Computed values

crystal & symmetry & case & method & remark & result \\
\hline
β-Si$_{3}$N$_{4}$(0001) with NH$_{2}$ and NH coverages of 6.0 and 6.0 nm⁻² & - & band of the symmetric N-H stretch of weakly hydrogen-bonded NH2 bonded to Hf and Si (the lower in wavenumber of 2 such; one mode per cell) at the reacting site after the step N-HfCl2(NH2)* + NH3 → N-HfCl(NH2)2* + HCl (earlier: HfCl4 binds at N-H and loses Cl as HCl, then NH3 replaces the grafted group's Cl with NH2, releasing HCl), simulation cell of 1.5 nm² & rev-vdW-DF2 & such values missed their lab check in r2SCAN+rVV10; the product may have lower forms & harmonic frequency ω 3274 cm⁻¹ \\
OH-terminated α-cristobalite SiO$_{2}$(101) with 4.9 single Si-OH groups per nm² & - & band of the Hf-O stretch of OH bonded to Hf (mixed with the bend of OH bonded to Hf; the 3rd highest in wavenumber of 3 such; 2 modes per cell) at the reacting site before the step Hf-O-H* + GaMe3 → Hf-O-GaMe2* + CH4 (earlier: HfCl4 binds at O-H and loses Cl as HCl, then H2O replaces the grafted group's Cl with OH, releasing HCl (three times)), simulation cell of 1.6 nm² & rev-vdW-DF2 & such values missed their lab check in r2SCAN+rVV10 & ω$_{harm}$ (intensity-weighted mean) 531 cm⁻¹ \\
clean Ru(0001) & - & band of the C-H stretch of CH2 bonded to three Ru (the lower in wavenumber of 2 such; one mode per cell) at the reacting site after the step Me* → CH2* + H* (earlier: Me is adsorbed alone), simulation cell of 1.0 nm² & rev-vdW-DF2 & such values missed their lab check in r2SCAN+rVV10; the product may have lower forms & harmonic frequency ω 1947 cm⁻¹ \\
zinc blende gallium phosphide & F$\bar{4}$3m & phosphorus-site vacancy neighboring phosphorus-site nitrogen, charge +3, Cs symmetry, local vibrational mode: the 2nd highest of 3 & r²SCAN & - & harmonic frequency ω 478 cm⁻¹; harmonic mode frequency ω (64-site supercell, Brillouin zone sampled at one point) 484 cm⁻¹; ν̃_harm (¹⁴N → ¹⁵N at the defect's N) 464 cm⁻¹ \\
corundum (alumina) & - & aluminum-site zirconium neighboring oxygen-site carbon, charge +1, C1 symmetry, local vibrational mode: the only one & r²SCAN & its lab check passed, but had no case like this; may lie within the host's longitudinal optical band & harmonic frequency ω 902 cm⁻¹; harmonic mode frequency ω (80-site supercell, Brillouin zone sampled at one point) 931 cm⁻¹; harmonic LVM frequency (defect carbon as ¹³C instead of ¹²C) 886 cm⁻¹ \\
ZrSiO4 & I41/amd & Al on Si's site next to N on O's site, charge +3, C1 symmetry, local vibrational mode: the only one, mainly a stretch of O-N & r²SCAN & its lab check passed, but had no case like this & harmonic frequency ω 1810 cm⁻¹; ν̃_harm (¹⁴N → ¹⁵N at the defect's N) 1777 cm⁻¹; ¹⁸O-labelled mode wavenumber in the harmonic approximation (label replacing one ¹⁶O at 1.16 Å from the N of the defect) 1764 cm⁻¹ \\
wurtzite aluminum nitride & P6$_{3}$mc & interstitial nitrogen neighboring aluminum-site boron, charge -1, Cs symmetry, local vibrational mode: the highest of 3, shared by the defect's N and B & RPBE at r2SCAN's lattice & - & harmonic frequency ω 1174 cm⁻¹ \\
hydroxylated monoclinic HfO2(-111), with 2.3 terminal OH and 2.3 bridging OH per nm² & - & band of the O-H stretch of hydrogen-bonded OH bonded to Hf and In (one mode per cell) at the reacting site after the step O-H* + InMe3 → O-InMe2* + CH4, 1.3 nm² cell & PBEsol & such values missed their lab check in r2SCAN+rVV10; another conformer than in r2SCAN+rVV10; noisy force constants; the product may have lower forms & harmonic frequency ω 3579 cm⁻¹ \\
a-InGaZnO$_{4}$ (6.9 OH/nm²) & - & band of the bend of OH bonded to In and Zn (the higher in wavenumber of 2 such; one mode per cell) at the reacting site before the step O-H* + O-SiH2(NEt2)* → (O)2SiH2* + HNEt2 (earlier: SiH2(NEt2)2 binds at O-H and loses NEt2 as HNEt2), simulation cell of 1.2 nm² & rev-vdW-DF2 & such values missed their lab check in r2SCAN+rVV10; one small patch, and a learned potential made the glass & harmonic frequency ω 892 cm⁻¹ \\
clean Rh(111) & - & band of the Zn-C stretch of CH2 bonded to C and Zn (one mode per cell) at the reacting site after the step ZnEt2 → ZnEt* + Et*, simulation cell of 1.0 nm² & PBEsol & such values missed their lab check in r2SCAN+rVV10; the product may have lower forms & harmonic frequency ω 502 cm⁻¹ \\
bare W(110) & - & band of the umbrella of CH3 bonded to N (mixed with the antisymmetric deformation of CH3 bonded to Si and W; 2 modes per cell) at the reacting site after the step SiMe3(NMe2) → SiMe3* + NMe2*, 1.1 nm² cell & r2SCAN+rVV10 & such values missed their lab check in r2SCAN+rVV10; the product may have lower forms & ω$_{harm}$ (intensity-weighted mean) 1442 cm⁻¹; harmonic band position after H → D exchange 1094 cm⁻¹ \\
monoclinic zirconia & P2$_{1}$/c & zirconium-site yttrium neighboring oxygen-site carbon, charge +3, at a 3-fold site of O, C1 symmetry, local vibrational mode: the 2nd highest of 3, mainly a stretch of O-C & PBEsol at r2SCAN's lattice & its lab check passed, but had no case like this & harmonic frequency ω 1168 cm⁻¹ \\
clean Ir(111) & - & band of the bend of CH bonded to two C and Ir (mixed with the C-C stretch of CH bonded to two C and Ir; the 4th highest in wavenumber of 5 such; 4 modes per cell) at the reacting site before the step C5H5* + H* → CpH (earlier: CpH dissociates at a bond to H), simulation cell of 1.0 nm² & r2SCAN+rVV10 & such values missed their lab check in r2SCAN+rVV10 & ω$_{harm}$ (intensity-weighted mean) 946 cm⁻¹; harmonic band position after H → D exchange 759 cm⁻¹ \\
2H-WS2 & P63/mmc & C on S's site next to N on S's site, 2H polytype, at the measured lattice, charge -1, C3v symmetry, local vibrational mode: the 2nd highest of 4, shared by the defect's C and N & PBEsol & - & harmonic frequency ω 670 cm⁻¹ \\
zinc blende SiGe & - & silicon-site phosphorus neighboring germanium-site boron, an ordered alloy, charge 0, C3v symmetry, local vibrational mode: the 3rd highest of 5, 2-fold degenerate, in a phonon gap & PBEsol at r2SCAN's lattice & its lab check passed, but had no case like this & harmonic mode frequency ω (64-site supercell, Brillouin zone sampled at one point) 318 cm⁻¹ \\
hexagonal La2O3 & P-3m1 & N on O's site next to Si on La's site, charge -2, at a 6-fold site of O, C1 but nearly Cs symmetry, local vibrational mode: the highest of 3, mainly a stretch of Si-N & r²SCAN & its lab check passed, but had no case like this & harmonic frequency ω 660 cm⁻¹; wavenumber ν̃ in the harmonic approximation (Si-30 replacing Si-28 on the defect's Si site) 657 cm⁻¹; ν̃_harm (¹⁴N → ¹⁵N at the defect's N) 644 cm⁻¹ \\